DFT results

Within r2SCAN+rVV10, MgBi2Te4 [R-3m, #166] is found to have an average electron effective mass of 0.24 m_0.